Computed values

B2 TiZn was studied in PBEsol, where its volume per atom equals 14.9 Å3/atom.
Within PBE, ScInGe2O7 [C2] is found to have a cell length a of 6.723 Å, a lattice parameter b of 8.876 Å, a unit cell dimension c of 4.982 Å, a calculated density of 4.780 g/cm3, a mean nearest-neighbor separation of 1.833 Å and a lattice parameter β (conventional cell) of 102.9 degrees.